Crystal & Case & Functional & Remark & Result \\
\hline
clean Si(001)-2×1, calculated in a cell of four dimers & neutral Ge atom on Si's site, cell area 1.18 nm² & HSE06-D3(BJ)//r²SCAN+rVV10 & r2SCAN+rVV10 missed its lab check & segregation energy from the ninth atomic layer to the top atomic layer (negative if favourable) -0.33 eV; segregation energy from the ninth atomic layer to the second atomic layer (negative if favourable) -0.02 eV; segregation energy from the ninth atomic layer to the third atomic layer (between the dimer rows) (negative if favourable) -0.05 eV; segregation energy from the ninth atomic layer to the third atomic layer (under a dimer row) (negative if favourable) 0.05 eV; segregation energy from the ninth atomic layer to the fourth atomic layer (between the dimer rows) (negative if favourable) -0.05 eV; segregation energy from the ninth atomic layer to the fourth atomic layer (under a dimer row) (negative if favourable) 0.03 eV \\
gaseous Y(vinyl)Cl & name: chloro(vinyl)yttrium & ωB97M-V//ωB97X-D3(BJ) & not checked against measurements & electron affinity (adiabatic, anion rearranged) 0.98 eV \\